Computed values

When a Zn atom (neighbours O at 1.94, 1.98, 2.14 and 2.19 Å; nearest metal Ga at 2.70 Å; 6.2 Å from the defect) at an O vacancy holding one H (charge 0; as H on metal; the missing O was bonded to 1 In, 2 Ga and 1 Zn; nearest metals Ga at 1.8 Å, Zn at 2.1 Å, In at 2.3 Å, Ga at 2.4 Å and In at 3.3 Å) in amorphous InGaZnO4 is calculated with HSE06 on r2SCAN geometries (remark: a learned potential made the glass; it may ionize in a larger cell; this form is never the stable one in HSE06), the l = 0 component of the spin population in the atom's PAW augmentation sphere is 0.034 electrons, the np↑ − np↓ within the atomic PAW sphere is 0.031 electrons and the on-site d spin population (PAW sphere) is 0.010 electrons.

When SnH3(hmds)(g) → SnH3(g) + hmds(g) (hmds: bis(trimethylsilyl)amido) is calculated with PBE0-D3(BJ)//ωB97X-D3(BJ) (remark: not checked against measurements), the BDE at 0 K is 3.28 eV.

When a Zn atom (bonded to 4 O; 3.68 Å from the defect) at an O vacancy holding two H (charge 0; as two H on metals; the missing O was bonded to 2 Ga and 1 Zn; nearest metals Ga at 1.6 Å, Ga at 2.1 Å, Zn at 2.1 Å, Ga at 3.2 Å and In at 3.5 Å) in amorphous mixed oxide of indium, gallium and zinc in the atomic proportions 10:1:1 is calculated with HSE06 on r2SCAN geometries (remark: such values missed their lab check; a learned potential made the glass; includes a lasting rearrangement of the glass), the ⁶⁷Zn quadrupolar coupling constant C_Q is 23.0 MHz.

We ran DFT-HSE06 on germanium replacing gallium neighboring a nitrogen self-interstitial in hexagonal gallium nitride (net magnetization 2 μB (q = +2), 1 μB (q = +1)) (remark: the pair isn't bound at some charges) and found that its (2+/+) charge transition level above the VBM is 1.16 eV and its (2+/+) charge transition level below the CBM is 2.05 eV.